Simulation summary

Within r2SCAN, GaKPH (P3m1, No. 156) is found to have an effective mass of electrons of 0.17 m_e.
AlScN₂ (R3m, No. 160) (at p = 8 GPa) was studied in GLLB-SC (remark: doubtful), where its effective mass of electrons equals 1.81 m_e.
Within r2SCAN, HfSi2C3 (P3m1) (remark: doubtful) is found to have an effective mass of electrons of 0.70 m_e.
Within r²SCAN+D3(BJ), In2GaAlSb4 (Cm) is found to have an effective mass of electrons of 0.03 m_e.
Within r2SCAN, Cs2Ag2ThS4 (C2/m) is found to have an effective mass of electrons of 0.68 m_e.
YLaLi₂Te₄ (P2/m, No. 10) was studied in mBJ (remark: doubtful), where its effective mass of electrons equals 0.56 m_e.
Within r²SCAN+D3(BJ), Ga₂In₂Se₃Te (Cm, No. 8) is found to have an effective mass of electrons of 0.13 m_e.
AlNaCs₂F₆ (Fm3̄m, No. 225) was studied in r2SCAN, where its effective mass of electrons equals 0.47 m_e.
Bi₄CdMgBa₄ (Cm, No. 8) was studied in PBEsol (remark: doubtful: the gap is so narrow that the bands may be inverted), where its effective mass of electrons equals 0.06 m_e.
AlInS₂ (C2/c, No. 15) was studied in PBEsol, where its effective mass of electrons equals 0.19 m_e.
Within r2SCAN, CaSiO₂S (P4mm, No. 99) is found to have an effective mass of electrons of 0.33 m_e.
Al₅P₃O₃ (Pmm2, No. 25) was studied in SOGGA, where its effective mass of electrons equals 0.41 m_e.
Within TASK, HgHfS₂ (P3m1, No. 156) is found to have an effective mass of electrons of 0.54 m_e.
Within r²SCAN-L, WTiK₂N₄ (I4̄, No. 82) is found to have an effective mass of electrons of 0.80 m_e.
AlGaInYP₄ (Pm, No. 6) was studied in r2SCAN (remark: doubtful), where its effective mass of electrons equals 0.20 m_e.
Within rSCAN, Ra2MgF6 (I4/mmm) is found to have an effective mass of electrons of 0.42 m_e.